DFT results

gas-phase dissociation BMe2(tBu) → BMe2 + tBu
functional: B2GP-PLYP-D3(BJ)//ωB97X-D3(BJ)
remark: not checked against measurements
BDE(0 K): 3.89 eV

Al on Se's site in free-standing monolayer InSe
functional: r2SCAN+rVV10
remark: not checked against measurements
neutral-defect formation energy vs. fcc Al and solid Se: 3.54 eV

amorphous oxide with a metal composition of In:Ga:Zn = 3:2:1, In atom (bonded to 5 O; to 6 O without the defect; 2.50 Å from the defect) at an O vacancy (charge 0; the missing O was bonded to 3 In; nearest metals In at 1.9 Å, In at 1.9 Å, In at 2.5 Å, In at 3.0 Å and Ga at 3.4 Å)
functional: HSE06 on r2SCAN geometries
remark: such values missed their lab check, which had only other elements; a learned potential made the glass
¹¹⁵In nuclear quadrupole coupling constant (C_Q): 202 MHz

SiO₂ (amorphous, OH surface density 4.1/nm²), etch step (*O)SiF3 + CHF3(g) → *OCHF2 + SiF4(g) (CHF3 breaking the last Si-O back bond; once the site has reacted with 2 HF), four-coordinate Si site, Si-F = 1.56/1.57/1.57 Å and Si-O = 1.60 Å in the initial state, 1.60 Å bond dissociates, 1.45 nm² periodic cell
functional: rev-vdW-DF2//r2SCAN+rVV10
remark: r2SCAN+rVV10 missed its lab check on barriers; one patch of a glass that a learned potential made; one site of one small amorphous model; the saddle may be that of another motion; the surface is metastable, as it has a lower form
activation energy from the adsorbed state: 1.99 eV
barrier height relative to the separated reactants: 1.73 eV
reverse barrier from the adsorbed products: 1.80 eV
overall activation energy (maximum energy rise from any state to any later state, desorption included): 1.99 eV

α-Ga₂O₃ (R-3c) with Nb/(Nb+Ga) = 3.12% (1.3×10²¹ cm⁻³), non-SOC calculation, ordered array of neutral impurities, host at its undoped r2SCAN lattice constants
functional: HSE06 on r2SCAN geometries
remark: not checked against measurements; one dopant per cell can't show mixed charge states
number of free carriers per dopant atom in the host bands: 0.00

bare Ir(111), C atom (bonded to H and 2 C, and to Ir of the surface; C-C 1.44 to 1.48 Å, C-surface Ir 2.16 Å) of intact adsorbed Ir(acac)3, coverage 0.63 per nm²
functional: RPBE ΔSCF on r2SCAN+rVV10 geometries
remark: its lab check passed, but had no case like this
C 1s binding energy (referenced to the Fermi level, calibrated to one measured line): 284.22 eV

amorphous In-Ga-Zn oxide (In:Ga:Zn = 5:1:6), O atom (bonded to 3 In and 1 Zn at 2.11 to 2.19 Å), defect-free, quenched sample 5
functional: LAK on r2SCAN geometries
remark: such values missed their lab check; a learned potential made the glass; the sign means little, as η is near 1
¹⁷O quadrupole coupling C_Q (eQV_zz/h): -2.07 MHz

ordered Hf₀.₅Zr₀.₅O₂ (space group #7), Sc-F pair (Sc_Hf–F_O), polar orthorhombic phase, Hf and Zr in alternate (001) planes, charge -1, spin 1/2, on the O site with 2 Hf and 1 Zr at a mean 2.11 Å, about C1 symmetry, nucleus: Zr with 7 O at 2.06 to 2.26 Å, 3.52 Å from the atom with the most spin
functional: r2SCAN on HSE06 geometries
remark: not checked against measurements
quadrupolar coupling constant of ⁹¹Zr: -22.1 MHz